First-principles data

Crystal & Case & Functional & Remark & Result \\
\hline
(111) BaF$_{2}$ & reaction Ba(NMe2)* + F* + HNMe2(g) → Ba(NMe2)2* + HF(g) at a top Ba atom (originally bonded to 7 F), 1.48 nm² cell & ωB97M-V//r²SCAN+rVV10 & not checked against measurements & ΔE of ligand uptake 2.18 eV \\
ZrO2/SiO2 on Si(001) & O atom (bonded to 2 Si at 1.65 to 1.66 Å with an angle of 140°; 2.6 Å from the defect's centre; 2.9 Å into the amorphous SiO2 from the Si/SiO2 interface at the channel's upper face) at an O vacancy (charge 0; 2.2 Å into the amorphous SiO2 from the Si/SiO2 interface at the channel's upper face) in a stack & HSE06 hybrid DFT & one small model of the interface & q$_{IAO}$(O) in the ground state -0.91 e \\